Computed values

triclinic C10H12O8 [P-1]
functional: rVV10
remark: doubtful
mean electron mass: 5.10 m_e